[r2SCAN+rVV10] GaEt3 adsorbed on bare monoclinic ZrO2(-111), molecularly adsorbed at 0.75 per nm²: shortest C(adsorbate)-Zr(surface) bond length = 2.86 angstrom, shortest Ga(adsorbate)-O(surface) bond length = 1.95 angstrom, largest adsorption-induced change in Ga-C bond length = 0.091 angstrom